Task: estimate the phonons alone in r2SCAN, at 300 K result for Ta4Nb4Ru (I4/mmm).
Answer: mean free path of conduction electrons at 300 K with the r2SCAN meta-GGA 3.9 nm